* carbon-bridged OSG (SiCOH) with bridging CH2:O = 1:3 (model Si32C16O48H32), one N2 molecule, static, min.-energy site, 1 cell, d(center–nearest atom) = 2.8 Å in pristine glass, min. contact d(N···H) = 2.88 Å: r2SCAN+rVV10 (remark: the glass is a bond-switching model) highest harmonic normal-mode frequency of the gas species with the glass network fixed 2500 cm^-1, harmonic wavenumber ν̃ of the 2nd highest guest mode in a rigid glass matrix 110 cm^-1, 3rd highest harmonic normal-mode frequency of the gas species with the glass network fixed 70 cm^-1, ω_harm of the guest (4th highest mode, fixed host) 60 cm^-1, ω_harm of the guest (5th highest mode, fixed host) 50 cm^-1, ω_harm of the guest (6th highest mode, fixed host) 30 cm^-1